Computed values

## CuTe3TiTl(010) surface (P21/m, monoclinic), 3.9 Å thick
HSE06 results
ionization energy: 5.82 eV

## Ge4N8SiSn (F-43m, cubic), neutral vacancy on the N sublattice (VN) (next to 3 Ge and 1 Si), 28 atoms per supercell
HSE06 results
theoretical widest gap near the Fermi level: 0.326 eV
theoretical gap between filled and empty levels: 0.000 eV

## Tl2SeBr6 (I4/m)
r²SCAN results
remark: doubtful
hole mass (harmonic mean over directions): 1.532 m_e

## In3Zr(100) surface (I4/mmm, tetragonal), 10.6 Å thick
MS-B86bl results
remark: doubtful: it includes the strain energy of another functional's geometry
surface energy: 1.17 J/m2

## N2S2SeY4 (C2/m, monoclinic)
PBEsol results
bulk modulus: 81 GPa

## rocksalt HgTe (Fm-3m, cubic)
HISS results
bulk modulus: 58 GPa
experiment: HgTe (F-43m): bulk modulus 45.5 GPa

## FeCo4Ni (P3m1), (11-20) surface, 3.7 Å film
PBEsol results
work function: 4.48 eV

## BaInSnZn2(100) surface (P4/nmm, tetragonal), 9.3 Å thick
r²SCAN results
remark: doubtful
density of states within about 0.2 eV of the Fermi level: 0.365 states/eV per atom

## BaMnO3 (R3m), neutral O vacancy (site 1 of 3), 30-atom cell
optPBE-vdW results
net spin moment of the cell: 6.001 μB
largest spin moment on one atom: 3.137 μB

## NaHgBiF6 (P3), neutral F vacancy (next to 1 Bi, 8 F, 2 Hg and 1 Na), 27-atom cell
WC results
net spin moment of the cell: 1 μB
largest spin moment on one atom: 0.485 μB

## CuMoO4-III(001) surface (P-1, triclinic), 11.6 Å thick
r²SCAN results
remark: not the ground state
electron affinity: 6.25 eV

## BaLaAl2Ge2 (P-3m1), neutral Al vacancy, 54-atom cell, from the pure elements
PBEsol results
defect formation energy: 0.64 eV

## Si5Sn (P3m1, trigonal), As substituting for Si (AsSi) (site 5 of 10), site fraction 1/30
PBEsol results
density of states within about 0.4 eV of the Fermi level: 0.162 states/eV per atom

## C3Hf4MoN2 (R-3m, rhombohedral), neutral vacancy on the Hf sublattice (VHf) (site 1 of 2), 30-atom supercell, referenced to the pure elements
LDA results
remark: doubtful: it includes the strain energy of another functional's geometry
defect formation energy: 6.37 eV

## CoGe4La2Pt3 (C222, orthorhombic), Au substituting for Pt (AuPt) (4-fold site), site fraction 1/9
PET-OMat-S (machine-learned potential) results
substitution energy: 0.92 eV

## Rb2RhCo2S4 (Fmmm)
PBEsol results
remark: without LO-TO splitting
top optical phonon: 398 cm-1